PBEsol predicts that a neutral vacancy on the beryllium sublattice (VBe) (12-fold site) in Be$_{12}$W in I4/mmm (simulation box of 52 atoms) has a near-Fermi-level density of states (DOS, window half-width ≈ 0.4 eV) of 0.163 states/eV per atom.